Formula; Symmetry; System; Theory; Remark; Result
Ag₂Au₃In₂Sn₂; Imm2, orthorhombic; -; TPSS; doubtful: it includes the strain energy of another functional's geometry; formation energy -0.06 eV atom⁻¹
In2CuSn; C2/m; at 0.5 GPa; GGA-PBE; -; volume per atom 23.6 Å3/atom